Calculated properties

GeS, sheet, +0.75% uniaxial strain along a shortest lattice vector / DFT-PBE / cell parameter a 3.665 angstrom / mean NN distance 2.420 angstrom / thickness excluding van der Waals radii 2.559 angstrom / shortest center-to-vertex distance in the S coordination polyhedron 2.420 angstrom / largest S–ligand distance in the first coordination shell 2.470 angstrom / resulting in-plane strain in the transverse direction -1.123 %
HfTaV$_{4}$ in #166 / DFT-PBEsol (remark: doubtful) / density of states within about 0.4 eV of the Fermi energy 1.466 states/eV per atom